First-principles data

Crystal	Space group	System	Method	Remark	Highest zone-center phonon frequency [cm⁻¹]
Li2HgPb	P63/mmc	on the lattice of Li2MgPb	PET-OMat-S (machine-learned potential)	without LO-TO splitting	341
WTiO4	Cmmm	-	PET-OMAD-S (machine-learned potential)	without LO-TO splitting	693